Computed values

crystal, space group, method, net moment [μB/atom]
rhombohedral TaZrC2, R-3m, r²SCAN, 0.00
tetragonal Sn3Y7C2, I4/mmm, r²SCAN, 0.00